Calculated properties

Formula; Symmetry; System; Theory; Remark; Result
hexagonal La2O3; P-3m1, trigonal; Ge_La-Al_La complex, charge -1, atom: Ge with 3 O at 1.94 to 1.98 Å, part of the defect; r²SCAN; -; net Bader charge on Ge in the ground state 1.26 e
bare Ge(100), with buckled dimers (p(2×2)); -; band of the symmetric C-H stretch of CH3 bonded to N (one mode per cell) at the reacting site after the step SiMe3(NMe2) → SiMe3* + NMe2*, 1.3 nm² cell; GGA-PBEsol; "not checked against measurements; the product may have lower forms"; integrated IR absorption intensity per cell, polarised along the surface normal 6.6 km/mol
galena (PbS); -; Si_i; DD-RSH-CAM; -; "nearest-neighbour distance d_NN of Si (neighbour: S), charge +4 2.13 Å; nearest-neighbour distance d_NN of Si (neighbour: S), charge +2 2.14 Å"
oxygen-doped 4H-SiC (P6_3mc) with [O_Si] = 7.6×10²⁰ cm⁻³ (1.56% of that sublattice); -; periodic array of neutral dopants, site beside 4 C (hexagonal), at the undoped r2SCAN lattice, site symmetry m, no spin-orbit coupling; LAK on r2SCAN geometries; not checked against measurements; theoretical band gap E_g of the undoped host 3.008 eV
ZrSSe-over-ZrSe2 heterostructure (Se-Zr-S upward) with a top-layer displacement of 7/12 along the long cell diagonal relative to AbC CbA stacking; -; sites lettered from the bottom, anions in capitals, strained to a common lattice, AbC AcB is at 1/3; r2SCAN+rVV10; not checked against measurements; "energy measured from that of the AbC AcB stacking sequence 8.77 meV per unit cell; vertical distance between the nearest atomic planes of adjacent layers 3.217 Å; potential step (top vacuum minus bottom vacuum) 34.5 mV"
HCOO* → HCO* + O* on Ir(100); -; -; optB88-vdW//rev-vdW-DF2; not checked against measurements; reaction energy relative to isolated adsorbed species, without coadsorbate interactions 0.15 eV
wurtzite GaN; P63mc; Re on Ga's site, charge +4, atom: Ga with 4 N at 1.90 to 2.14 Å, 3.3 Å from the defect; r²SCAN; -; "net Bader charge on Ga in the ground state 1.62 e; Bader charge difference Δq of Ga (defective minus pristine crystal) 0.01 e"
top-layer HfSSe (Se-Hf-S from the bottom) over bottom-layer GaSe, AbbA CbA stacking; -; sites lettered from the bottom, anions in capitals, strained to a common lattice; HSE06-D3(BJ) on r2SCAN+rVV10 geometries; "not checked against measurements; sensitive to the layer spacing, which this method didn't relax"; ΔE_stack w.r.t. AbbA BaC -20.29 meV per unit cell
single Ag self-adatom on Ag(111) under 1.5% biaxial tension; -; -; transition-state theory on r2SCAN+rVV10; "not checked against measurements; only a scale, as the barrier is under 3 kT"; "rate constant k_hop(25 °C) per path, easiest direction 1e+11 s⁻¹; rate constant k_hop(100 °C) per path, easiest direction 1.8e+11 s⁻¹; rate constant k_hop(250 °C) per path, easiest direction 3.2e+11 s⁻¹; rate constant k_hop(400 °C) per path, easiest direction 4.4e+11 s⁻¹"
Janus monolayer Pb2SeTe of SnS type with Pb–Se in the top sublayer and Pb–Te in the bottom sublayer; -; in a form with no polar shift, on its own relaxed lattice; r2SCAN+rVV10; not checked against measurements; E_tot w.r.t. the polar form 8.29 meV per 4-atom cell
HfZrO4; Pc, monoclinic; W_Hf-Si_Hf complex, polar orthorhombic phase, Hf and Zr in alternate (001) planes, charge +2, atom: W with 7 O at 1.85 to 2.25 Å, part of the defect; r2SCAN ΔSCF; such values missed their lab check, which had only other elements; "ΔE_B(W 4f) relative to W_Hf (q = +2) -0.25 eV; initial-state component of the W 4f XPS chemical shift, referenced to tungsten substituting for hafnium in the +2 charge state -0.29 eV; final-state contribution to the W 4f core-level shift relative to W on the Hf site in charge state +2 0.04 eV"
gallium zinc oxide (amorphous, 1 Ga per 1 Zn); -; "O atom (of a hydroxyl; neighbours Zn at 2.04 Å (which has 4 O), Zn at 2.08 Å (4 O), Zn at 2.15 Å (4 O); H at 0.983 Å; 0.98 Å from the defect) at interstitial H (charge +1; as a hydroxyl; nearest metals Zn at 2.4 Å, Zn at 2.5 Å, Zn at 2.5 Å, Ga at 3.0 Å and Zn at 3.0 Å), 1 eV broadening, energy scale calibrated to ZnO's measured peak"; r2SCAN with half a core hole; "such values missed their lab check; a learned potential made the glass"; "onset energy of the oxygen K-edge NEXAFS spectrum at the 0.25 Mb level 534.12 eV; intensity-weighted mean energy of the O K-edge absorption (528–548 eV) 539.84 eV; E_peak of the O K-edge absorption (single peak) 538.5 eV"
amorphous InGaZnO_x (In/Ga/Zn molar ratio 2/3/1); -; "In atom (bonded to 6 O; 2.77 Å from the defect) at interstitial H (charge -1; as a hydroxyl; nearest metals Ga at 2.5 Å, In at 2.7 Å, In at 2.8 Å, In at 3.0 Å and Ga at 3.0 Å)"; HSE06 on r2SCAN geometries; "such values missed their lab check, which had only other elements; a learned potential made the glass; it may ionize in a larger cell; metals trap two of the electrons, and in HSE06 such forms are almost never as stable as charge +1"; C_Q (e²qQ/h) of ¹¹⁵In 289 MHz
zinc-blende CdTe; F-43m; vacancy of Cd next to a vacancy of Cd, charge -2, atom: Te with 3 Cd at 2.77 to 2.80 Å, 2.6 Å from the defect; HSE06 ΔSCF on r2SCAN geometries; such values missed their lab check, which had only other elements; Te 3d BE shift vs. pristine crystal -1.08 eV
gallium zinc oxide (amorphous, 5 Ga per 1 Zn); -; "O atom (neighbours Ga at 1.82 Å (which has 4 O), Ga at 1.89 Å (5 O), Ga at 1.94 Å (5 O); 3.33 Å from the defect) at interstitial H (charge -1; as H on metal; nearest metals Zn at 1.7 Å, Ga at 1.7 Å, Ga at 2.6 Å, Ga at 2.6 Å and Ga at 3.3 Å)"; LAK on r2SCAN geometries; "such values missed their lab check; a learned potential made the glass; usually not the lowest form at this charge"; "¹⁷O QCC (C_Q) 4.24 MHz; quadrupolar asymmetry 0.46"
amorphous In-Ga-Zn oxide (In:Ga:Zn = 1:3:6); -; "O atom (of a hydroxyl; neighbours Zn at 1.96 Å (which has 4 O), Zn at 2.00 Å (4 O), Zn at 2.21 Å (4 O); H at 0.979 Å; 0.98 Å from the defect) at interstitial H (charge +1; as a hydroxyl; nearest metals Zn at 2.4 Å, Zn at 2.4 Å, Zn at 2.6 Å, Ga at 2.8 Å and Zn at 2.8 Å)"; r2SCAN ΔSCF; "a learned potential made the glass; includes a lasting rearrangement of the glass; without the cell's charged background, about 0.2 eV higher per unit of positive charge"; O 1s core-level binding energy shift relative to the O average in the defect-free film 1.82 eV